Compound	Symmetry	Theory	Result
Mg2Ag8In	Imm2	DFT (r2SCAN)	volume-normalised absorption cross-section of a small spherical particle in water over 400–700 nm 24 μm²/μm³; volume-normalised absorption cross-section of a small spherical particle in water over 700–1350 nm 1.6 μm²/μm³
Ca₂SnSb₄	P4̄m2	r2SCAN+rVV10	DOS(E_F) (with SOC) 0.33 per eV per atom
YNi3Rh2	Cmmm	DFT (r2SCAN)	ħω_p 4.48 eV; root-mean-square Fermi velocity 3.39 ×10⁵ m/s; ρ_0λ product 9.28 ×10⁻¹⁶ Ω m²; plasma frequency along the direction where it is lowest 4.15 eV; ħω_p (max) 4.66 eV; ρ_0λ along the best axis 7.95 ×10⁻¹⁶ Ω m²
Y₄ZrPd₁₅	P4/mmm	DFT (r2SCAN)	formation energy per atom -0.88 eV/atom
TiNi₃Ge₂	P6₃/mmc	DFT (r2SCAN)	Ni–Ge nearest-neighbor distance 2.33 angstrom; Ti–Ni nearest-neighbor distance 2.65 angstrom
Ca₂In₃Ge₂	Cmmm	DFT (r2SCAN)	bulk modulus 44 GPa
NaCdP	Pnma	DFT (r2SCAN)	elastic stiffness constant C44 29.7 GPa; elastic stiffness constant C55 29.4 GPa; elastic stiffness constant C66 17.5 GPa
Au₅Ga₂Sn₂	C2/m	DFT (r2SCAN)	main component V_zz of the EFG tensor at Ga -3.93 ×10²¹ V/m²; EFG asymmetry parameter η at the Ga site 0.09; size of the Ga NMR quadrupolar coupling C_Q 16.2 MHz; highest zero-field quadrupole resonance frequency of the Ga nuclei 8.13 MHz; main component V_zz of the EFG tensor at Sn 6.16 ×10²¹ V/m²; EFG asymmetry parameter η at the Sn site 0.72
NaGdSe₂	R3̄m	r2SCAN+rVV10	average gadolinium spin moment with its induced spin polarisation included 7 μB
Ca2PaIr2	C2/c	DFT (r2SCAN)	formation energy per atom -0.69 eV/atom
LaCuPBr	R3̄m	r2SCAN+rVV10	⟨q_Bader⟩(La) 1.70 e; ⟨q_Bader⟩(Cu) 0.23 e; ⟨q_Bader⟩(P) -1.23 e; ⟨q_Bader⟩(Br) -0.71 e
CaFeNiP₂	I4̄m2	DFT (r2SCAN)	Fe–P nearest-neighbor distance 2.25 angstrom; Ni–P nearest-neighbor distance 2.25 angstrom; Ca–P nearest-neighbor distance 3.04 angstrom
Ba2AcSbO6	C2/m	DFT (r2SCAN)	main component V_zz of the EFG tensor at Ba -5.79 ×10²¹ V/m²; EFG asymmetry parameter η at the Ba site 0.81; size of the Ba NMR quadrupolar coupling C_Q 33.0 MHz; highest zero-field quadrupole resonance frequency of the Ba nuclei 18.2 MHz; main component V_zz of the EFG tensor at Ac -11.8 ×10²¹ V/m²; EFG asymmetry parameter η at the Ac site 0.51
La₂TiIr₃Si₄	P4̄m2	DFT (r2SCAN)	orbital-resolved DOS at E_F for La 5d (eV⁻¹ per La atom) 0.68; orbital-resolved DOS at E_F for La 4f (eV⁻¹ per La atom) 0.12; orbital-resolved DOS at E_F for Ti 3d (eV⁻¹ per Ti atom) 1.25; orbital-resolved DOS at E_F for Ir 5d (eV⁻¹ per Ir atom) 0.56; orbital-resolved DOS at E_F for Si 3p (eV⁻¹ per Si atom) 0.40
CoSiO₃ (cobalt metasilicate)	Pbca	r2SCAN+U	maximum spin moment within an atomic sphere 2.63 μB; E(best non-AM order) − E(best AM order) -0.9 meV per magnetic atom
Ti₈C₃N₃S₂	P3̄m1	DFT (r2SCAN)	unscreened Drude plasma energy 2.77 eV; unscreened plasma energy (minimum over polarisation directions) 2.38 eV; lowest plasmon excitation energy 16.74 eV; plasmonic figure of merit −ε′/ε″ at 633 nm 0.60; α_s (opaque sample) 41 %; visible light transmittance of a 10 nm film 39 %
C₇H₄AsF₇N₄S₃	P1̄	r2SCAN+rVV10	energy separation between the two highest valence bands 0.10 eV
C17H14O7	P-1	r2SCAN+rVV10	electron band mass 10.00 m₀
LaRh₂SbP	P4/nmm	DFT (r2SCAN)	Rh–P nearest-neighbor distance 2.38 angstrom; Rh–Sb nearest-neighbor distance 2.63 angstrom; La–P nearest-neighbor distance 3.16 angstrom
RbYbS2	R-3m	r2SCAN+rVV10	elastic stiffness constant C11 87.6 GPa; elastic stiffness constant C12 23.4 GPa; elastic stiffness constant C13 28.7 GPa; elastic stiffness constant C33 84.0 GPa; elastic stiffness constant C44 28.5 GPa; elastic stiffness constant C14 11.5 GPa
FeRhPt	Cmcm	DFT (r2SCAN)	ε_2^inter(3 eV) 17; ε_2^inter(5 eV) 5.6
Sr₃AuSn₃Bi₂	P6̄2m	r2SCAN+rVV10	Bi 6s PDOS per atom integrated over occupied states 1.8; normalized first moment of the occupied Bi 6s projected density of states about E_F -11.03 eV; Bi 6p PDOS per atom integrated over occupied states 4.1; normalized first moment of the occupied Bi 6p projected density of states about E_F -2.36 eV
ZrTa₂	P6₃/mmc	DFT (r2SCAN)	bulk modulus 158 GPa
TiNbMn₄	R3m	DFT (r2SCAN)	Ti 3d PDOS per atom integrated over occupied states 2.9; normalized first moment of the occupied Ti 3d projected density of states about E_F -1.77 eV; Nb 4d PDOS per atom integrated over occupied states 4.4; normalized first moment of the occupied Nb 4d projected density of states about E_F -2.28 eV; Mn 3d PDOS per atom integrated over occupied states 5.8; normalized first moment of the occupied Mn 3d projected density of states about E_F -2.67 eV